| compound | method | remark | per-path rate constant for adatom hopping on the terrace at 25 °C [s⁻¹] | per-path rate constant for adatom hopping on the terrace at 100 °C [s⁻¹] | per-path rate constant for adatom hopping on the terrace at 250 °C [s⁻¹] | per-path rate constant for adatom hopping on the terrace at 400 °C [s⁻¹] |
|---|---|---|---|---|---|---|
| one adsorbed Cu atom at an A-type step (square microfacet) of Cu(111) with an alternating Cu–Al step edge | transition-state theory on RPBE with r²SCAN+rVV10's prefactor | the same calculation in r2SCAN+rVV10 missed its lab check on barriers; the added element's arrangement is assumed; only a scale, as the barrier is under 3 kT | 2.7e+11 | 4.1e+11 | 6.4e+11 | 8.2e+11 |
| a single Ir adatom at a close-packed step of Ir(100) | transition-state theory on PBEsol with r²SCAN+rVV10's prefactor | the same calculation in r2SCAN+rVV10 missed its lab check on barriers | 4e-08 | 0.00036 | 11 | 3600 |
| single Ru adatom at the triangular-microfacet B-type step edge of Ru(0001), Si-substituted at every third edge site | transition-state theory on PBEsol | the same calculation in r2SCAN+rVV10 missed its lab check on barriers; functionals disagree on its spin; the added element's arrangement is assumed | 0.0065 | 5.9 | 14000 | 1e+06 |
| Cu monomer at a close-packed step on Rh(100) | transition-state theory on r²SCAN+rVV10 with PBEsol's prefactor | this method missed its lab check on barriers; the program warned about an electronic state; the slab's magnetism may be an artefact | 14 | 2800 | 1.1e+06 | 3.2e+07 |
| Ru monomer at a close-packed step on Mo(110) | transition-state theory on RPBE with r²SCAN+rVV10's prefactor | the same calculation in r2SCAN+rVV10 missed its lab check on barriers | 0.47 | 160 | 130000 | 5.1e+06 |